When a Zn atom (bonded to 5 O; 3.44 Å from the defect) at an O vacancy (charge 0; the missing O was bonded to 2 In and 1 Zn; nearest metals In at 1.8 Å, In at 1.8 Å, Zn at 2.9 Å, Zn at 3.4 Å and Ga at 3.6 Å) in amorphous InGaZnO4 is calculated with LAK on r²SCAN geometries (remark: such values missed their lab check; a learned potential made the glass), the quadrupole coupling C_Q of ⁶⁷Zn is 35.0 MHz.